optB88-vdW//rev-vdW-DF2 gives the reaction SiH2Cl2* → SiHCl2* + H* on Si-terminated TaSi2(10-12) precovered with 11.8 Si per nm² (1.53 nm² cell) (remark: not checked against measurements) a reaction energy (each species adsorbed separately) of -1.03 eV.

RPBE//rev-vdW-DF2 predicts that adsorbed CH₃OH on Ru(0001) (cyclopentadienyl precoverage 1.3 nm⁻²) (1.59 nm² surface supercell) (remark: the same calculation in rev-vdW-DF2 missed its lab check on clean surfaces; the clean surface's cell may differ in width) has a change in adsorption energy from the clean surface (positive if weaker) of 0.15 eV.

r²SCAN predicts that a Ga atom (neighbours O at 1.81, 1.84, 1.84 and 1.88 Å; nearest metal Ga at 3.10 Å; 4.6 Å from the defect) at an O vacancy holding one H (charge 0; as H on metal; the missing O was bonded to 3 Ga; nearest metals Ga at 1.7 Å, Ga at 2.5 Å, Ga at 2.7 Å, Ga at 3.2 Å and Ga at 3.7 Å) in Ga₂O₃ with an amorphous structure (remark: a learned potential made the glass; this form is never the stable one in HSE06) has a net s spin on the atom (in its PAW sphere) of 0.003 electrons, a net p spin on the atom (in its PAW sphere) of 0.003 electrons and a net d spin on the atom (in its PAW sphere) of 0.001 electrons.

r²SCAN predicts that Ti at the Σ9 (114)[1-10] symmetric tilt grain boundary in fcc Rh (most stable site, one solute atom per 1.23 nm²) has a shortest Ti-Rh distance from the solute of 2.61 Å, a Bader charge of the Ti solute of 1.57 e and a Voronoi volume of the Ti solute of 15.0 Å³.